First-principles data

Compound  Space group  Case  Theory  Remark  DOS within ~0.4 eV of EF [states/eV per atom]
Mn₃WTi₂  P4/mmm, #123  -  MS0  doubtful: the average over energy may be far from the value at the Fermi level itself, and can even change the other way  0.632
Ag₂Au  I4₁/amd, #141  -  DFT (PBEsol)  doubtful: it relaxed to a cell whose proportions differ from the given one's by over 8%  0.298
NbLaSi₃  P6₃/mmc, #194  -  DFT (PBEsol)  -  0.422
CaGa3Al  I4mm  neutral Al vacancy, 25-atom cell  r2SCAN meta-GGA  -  0.305
1T-palladium disulfide  -  -  r²SCAN+D3(BJ)  -  0.289
Au₅PdCa₈  I4̄, #82  neutral interstitial nitrogen atom (Nᵢ), 28-atom host supercell  MS-B86bl  -  0.501
Ni3Si  Pm-3m  Rh substituting for Ni, 1 in 24  OFR2  -  0.675
Sc3Ge2  R-3  Ta substituting for Sc (13-fold site), 1 in 18  HSE06 hybrid DFT  -  0.467
Y2Sn3Sb  I41/amd  neutral Y vacancy, 24-atom cell  r2SCAN meta-GGA  -  0.460
ordered LaPd₂Ga₀.₅Al₁.₅  C222, #21  -  r2SCAN meta-GGA  -  0.623
fluorite-type platinum dialuminide  -  lithium substituting for aluminum (Li_Al), 1/16 substitution  DFT-LDA  -  0.395
Al₃Pt  Pnma, #62  -  AM05  doubtful  0.242
Pd9PtAl4  P1  close pair  r2SCAN meta-GGA  -  0.339
Mo₂TiSi₂C₅  R3m, #160  neutral molybdenum vacancy defect (Vac_Mo) (site 2 of 2), 40-atom host supercell  GAM  -  0.340
ordered In₀.₂₅Ga₀.₂₅Al₀.₅Sb  P4̄2m, #111  -  SOGGA11  -  0.408
La₈As₃P₃N  R3̄m, #166  sulfur substituting for phosphorus (S_P), 1/6 substitution  r²SCAN+D3(BJ)-ATM  -  0.559